Li<sub>4</sub>NbO<sub>5</sub> (P-1, no. 2); r²SCAN; net magnetization 0.00 μB per atom
RbBC<sub>8</sub> (P-62m, no. 189); HSE06; computed bandgap 0.63 eV